DFT results

Crystal  System  Functional  Internuclear distance of the titanium-fluorine bond [angstrom]
gaseous titanium tetrafluoride (TiF4)  Ti atom (bonded to 4 F), free gas-phase molecule  r²SCAN+rVV10  1.75